First-principles data

Al12As9SbP2 [Pm], +2.4% (010) biaxial strain / GFN1-xTB (tight binding) / ΔE vs. the undeformed cell: 9.509 meV/atom / average of the two in-plane principal stresses (tension taken as positive): 2.849 GPa
paraelectric LiNbO3, -3% (11-20) biaxial strain / PET-OMAD-S (machine-learned potential) / ΔE vs. the undeformed cell: 18.88 meV/atom / average of the two in-plane principal stresses (tension taken as positive): -9.947 GPa
In2SeS, 2D slab, in-plane ε_xx = ε_yy = +1% / GGA-PBE / ΔE vs. the undeformed cell: 0.911 meV/atom / mean normal membrane stress (tension positive): 0.663 N/m
InGa2As3 [P3m1], -0.8% biaxial strain in the (10-10) plane / PBEsol+D4 / ΔE vs. the undeformed cell: 1.201 meV/atom / average of the two in-plane principal stresses (tension taken as positive): -1.032 GPa
MnCoNi2 [Pmmm], -3.6% uniaxial strain along [100], other dimensions held / MEAM (force field) / ΔE vs. the undeformed cell: 15.45 meV/atom / axial stress under uniaxial loading (tensile positive): -12.92 GPa
Nb3AsP2 [C2], +0.8% (001) biaxial strain / PET-OMAD-S (machine-learned potential) / ΔE vs. the undeformed cell: 2.361 meV/atom / average of the two in-plane principal stresses (tension taken as positive): 2.883 GPa
Co3PdMn2 [P3m1], applied [0001]–[11-20] shear of +6.75% / PET-OMat-S (machine-learned potential) / ΔE vs. the undeformed cell: 12.25 meV/atom / τ_shear: 4.768 GPa
TaMoIr3Co3 [Amm2], +0.75% (010) biaxial strain / MACE-MPA-0 (machine-learned potential) / ΔE vs. the undeformed cell: 2.425 meV/atom / average of the two in-plane principal stresses (tension taken as positive): 3.802 GPa